{"compound": "RhIrAl2", "space_group": "P4/mmm", "method": "r2SCAN", "density [g/cc]": 10.90, "energy above the convex hull of competing phases [meV per atom]": -1, "total density of states (TDOS) at EF [per eV per atom]": 0.26}
{"compound": "Sr2MnPdSi", "space_group": "Cmcm", "method": "PBE", "largest atom-resolved magnetic moment [μB]": 3.08, "volume magnetization μ0M [T]": 0.00, "abs((N_↑ − N_↓)/(N_↑ + N_↓)) at EF [%]": 0.0, "magnetic energy difference ΔE = E_other − EFM (lowest-energy other order) [meV per magnetic atom]": -113}